## Mg6Ni2Ga (Immm)
r2SCAN meta-GGA results
formation energy per atom: -0.12 eV per atom

## orthorhombic Pb₆CdTeO₁₀ (C222₁)
r2SCAN meta-GGA results
formation energy per atom: -1.27 eV per atom